Computed values

Compound & Symmetry & Case & Method & Remark & Result \\
\hline
gas-phase dissociative electron attachment e⁻ + Y(NEtMe)2(OH) → Y(NEtMe)(OH) + NEtMe⁻ & - & - & B2GP-PLYP-D3(BJ)//ωB97X-D3(BJ) & not checked against measurements & thermodynamic threshold energy at 0 K 2.97 eV \\
interfacial Cl in the Ru(0001)/Ti(0001) coincidence cell & - & one solute atom per 1.01 nm², matched at 16:13 surface cells, rotated by 13.9°, Ti strained by 2.2% and 2.2% & r²SCAN & not checked against measurements; an idealized interface, with no sites tried inside the Ti; a lower structure may exist; a lower, rearranged form isn't counted & solute binding energy at the most stable site relative to a substitutional site in bulk Ru, negative if bound -1.86 eV \\
TaC & Fm-3m & S trapped at a vacancy of Ta, S next to 5 Ta and 6 C, host C displaced off the lattice sites, including the vacancy's formation, S taken from S2 gas, removed Ta referred to the pure element & RPBE on rescaled r2SCAN geometries & not checked against measurements & solution energy E$_{sol}$ excluding zero-point energy 5.61 eV; solution energy with zero-point vibrational energy (ZPVE) evaluated at the r2SCAN level 5.66 eV \\
bare InAs(110) & - & band of the Hf-Cl stretch of Cl bonded to Hf (the higher in wavenumber of 2 such; one mode per cell) at the reacting site after the step HfCl4 → HfCl3* + Cl*, 1.6 nm² cell & rev-vdW-DF2 & not checked against measurements; the product may have lower forms & out-of-plane IR intensity per cell 24 km/mol \\